DFT results

[r2SCAN meta-GGA] Y2Rh2Hg3Zn5 (Pm): volume = 17.5 Å³/atom
[r2SCAN meta-GGA] V₃O₄ (#109): volume = 10.7 Å³/atom
[r2SCAN+rVV10] CuOHBr (#14): volume = 15.0 Å³/atom
[r2SCAN meta-GGA] Fe₂₀V₃Ta₅Lu₂ (#119): volume = 13.7 Å³/atom